| Formula | Space group | Method | Result |
|---|---|---|---|
| AsTe | Cmcm, No. 63 | SCAN+rVV10 | electronic DOS in a window of about ±0.2 eV centered on the Fermi energy 0.458 states/eV per atom |
| Cd5SnS5Se | Cm | DFT-r2SCAN | average of the 4 shortest interatomic distances from the Sn site 2.778 angstrom |
| ZrTaW | Imma, No. 74 | DFT (LDA) | electronic DOS in a window of about ±0.2 eV centered on the Fermi energy 1.114 states/eV per atom |
| Ba2TlSbO6 | R-3, No. 148 | mTASK | calculated E_g^dir 1.218 eV |
| ZrTiNbSb | I4/mmm, No. 139 | PBEsol+DMFT | largest long-lived d-shell local moment in the paramagnetic state 0.133 μB; maximum instantaneous local moment of a d shell 1.732 μB; m*/m_band 1.120 |
| Pd3TeSSe4 | P3m1, No. 156 | rev-vdW-DF2 | heat of formation -0.3 eV/atom |
| ZrTi5Ga2O2 | Amm2, No. 38 | MACE-MPA-0 (machine-learned potential) | heat of formation -1.4 eV/atom |
| ordered Ga0.875Al0.125S | P3m1, No. 156 | r2SCAN+D3(BJ) | average volume per atom 22 Å3/atom |